Computed values

According to r²SCAN, the (1 0 1) surface plane of MoTi4 in I4/m (8.7 Å thick film) has a surface formation energy of 2.28 J m-2.

According to r²SCAN, a neutral vacant tantalum site (8-fold site) in WTa8 in I4/mmm (supercell of 27 atoms) has a DOS near EF (about ±0.4 eV) of 1.136 states/eV per atom.